## a-InGaZnO4 with surface OH (rearranged structure) after OH → F exchange at 3.4 sites/nm², removal of one surface atom as ZnF2(g), A = 1.16 nm² per surface cell
r²SCAN+rVV10 results
remark: not checked against measurements; an upper bound; one patch of a glass that a learned potential made
lowest-energy removal cost among the sites examined, any ligands taken off the surface: 4.20 eV

## initially clean Cu(110) after adsorption of 8.4 S atoms per nm², removal of one surface atom as Cu(g), A = 0.72 nm² per surface cell
RPBE//r²SCAN+rVV10 results
remark: not checked against measurements; a rebuilt layer, which a real surface needn't reach; an upper bound
lowest-energy removal cost among the sites examined, any ligands taken off the surface: 3.10 eV